How well do first-principles methods describe NH3 (P213)?

Bulk modulus
- calculated, r2SCAN+rVV10: 10 GPa
- expt.: 7.56 GPa (ice)

Density
- calculated, r2SCAN+rVV10: 0.97 g/cm³
- expt.: 816.8 kg/m³, or 0.8168 g/cm³ (solid, 195.49 K, solid at triple point)

Static dielectric constant
- calculated, r2SCAN and r2SCAN+rVV10: 3.4
- expt.: 4.01 (solid, 183 K)